| formula | symmetry | theory | E$_{f}$ [eV/atom] | measured |
|---|---|---|---|---|
| NiP (nickel monophosphide) | Pbca | r2SCAN+rVV10 | -0.48 | - |
| PtMgGe | Pnma | PBEsol | -0.58 | - |
| BiBa$_{3}$N | Pm$\bar{3}$m | r2SCAN+rVV10 | -1.02 | - |
| MgCaAsI | P$\bar{3}$m1 | HSE06+D3 | -1.38 | - |
| CeLi$_{2}$Cl$_{6}$ | P$\bar{3}$1m | r2SCAN+rVV10 | -2.20 | - |
| TiGeO$_{3}$ | R$\bar{3}$ | rev-vdW-DF2 | -2.42 | - |
| La$_{2}$Li$_{2}$Ge$_{2}$I$_{3}$ | P$\bar{3}$m1 | r2SCAN+rVV10 | -1.19 | - |
| SiO2 | Pna21 | r2SCAN | -3.00 | SiO2 (alpha quartz, P3121): formation enthalpy = -910.94 kJ/mol |
| WTi$_{4}$Sb | Cmmm | r2SCAN | -0.15 | - |
| CsHgScSe3 | Cmcm | r2SCAN | -1.31 | - |
| Mo2CCl2 | P-3m1 | r2SCAN+D4 | -0.63 | - |
| ZnPdLiGe | F$\bar{4}$3m | r2SCAN | -0.42 | - |
| Mg$_{2}$NiH$_{4}$ (dimagnesium nickel tetrahydride) | C2/c | r2SCAN+rVV10 | -0.30 | - |
| BiAgSBr$_{2}$ | Cmcm | r2SCAN+D4 | -0.57 | - |
| ZnCu$_{4}$Ni | Cmmm | r2SCAN | -0.06 | - |
| BaSi2O5 | Pnma | r2SCAN | -3.17 | formation enthalpy = -585.5 kcal/mol, or -3.174 eV/atom (298 K) |
| Ru$_{2}$RaP$_{2}$ | I4/mmm | r2SCAN | -1.02 | - |
| OsMnAs | P$\bar{6}$2m | r2SCAN | -0.09 | - |
| Cs3AuHg | R3c | r2SCAN | -0.21 | - |
| ZnNaAs | Pca2$_{1}$ | r2SCAN | -0.47 | - |
| BaK$_{4}$P$_{2}$S | I4/mcm | r2SCAN | -0.87 | - |
| Bi$_{2}$AlNa$_{3}$ | Ibam | r2SCAN+rVV10 | -0.37 | - |
| Na$_{2}$RbH$_{2}$F | I$\bar{4}$m2 | r2SCAN+rVV10 | -1.13 | - |
| GaRuY$_{4}$ | P2$_{1}$/m | r2SCAN | -0.39 | - |
| Ti$_{3}$K$_{2}$O$_{7}$ | Aem2 | r2SCAN+rVV10 | -2.95 | - |
| Tl2AgCuS2 | Pccm | r2SCAN | -0.29 | - |
| Li$_{3}$SbSe$_{3}$ | P2$_{1}$3 | r2SCAN+rVV10 | -0.93 | - |
| Cs2ZnSiO4 | I-4 | r2SCAN | -2.28 | - |
| Au$_{2}$RbSi$_{2}$ | I4/mmm | PBEsol | -0.07 | - |
| Sn$_{3}$KP$_{3}$ | P3m1 | r2SCAN+rVV10 | -0.19 | - |
| SnCo$_{3}$N | Pm$\bar{3}$m | r2SCAN | 0.11 | - |
| Ni3InPbS2 | R-3m, rhombohedral | PBEsol | -0.40 | - |